* Ta₄CoFe₃ intermetallic [P4/mmm]: DFT (r2SCAN) net magnetic moment 0.59 μB/atom
* Cd₂Mn₂SSe₃ [P1]: DFT (PBEsol) net magnetic moment 0.00 μB/atom
* FePt₃Ni₂ intermetallic [P1], Cm-ordered: hybrid DFT (HSE06) net magnetic moment 1.10 μB/atom
* Y2CoIr2Pd [C2/m]: DFT-LDA (remark: not the ground state) net magnetic moment 0.24 μB/atom